Calculated properties

the reaction CH3CHI* → CH2CHI* + H* on Ru(0001) by harmonic transition-state theory on rev-vdW-DF2 (remark: this method missed its lab check on barriers; a reactant or product has no intact minimum; further bonds break past the saddle) -> log10 of the forward rate constant in s⁻¹ (200 °C) 13.0, log10 of the forward rate constant in s⁻¹ (300 °C) 13.1, log10 of the forward rate constant in s⁻¹ (400 °C) 13.1
reaction of [Sn(OH)6]²⁻ with C2H2O4 in water to give [Sn(C2O4)(OH)4]²⁻ plus 2 H2O, ligand, in any protonation state: oxalate by ωB97M-V/SMD//B3LYP-D4 with no outer waters (remark: not checked against measurements, and ωB97M-V/SMD's mean absolute error on binding constants is 8.1 log units) -> log10 of the equilibrium constant at 25 °C 23.4, standard Gibbs energy of reaction at 25 °C -133.6 kJ/mol
C (Fd-3m), Sb on C's site, net spin 0 μB at charge +1 and 1 μB at charge 0 by HISS -> mass-weighted displacement ΔQ between the charge states (+1/0) 1.30 amu^½ Å, largest displacement of an atom between the charge states (+1/0) 0.10 Å
the reaction CHNC* → CH* + CN* on Rh(111) by harmonic transition-state theory on optB88-vdW//rev-vdW-DF2 (remark: the same calculation in rev-vdW-DF2 missed its lab check on barriers) -> log10 of the forward rate constant in s⁻¹ (200 °C) 7.6, log10 of the forward rate constant in s⁻¹ (300 °C) 8.6, log10 of the forward rate constant in s⁻¹ (400 °C) 9.3, log10 of the backward rate constant in s⁻¹ (300 °C, per site at unit coverages) 1.2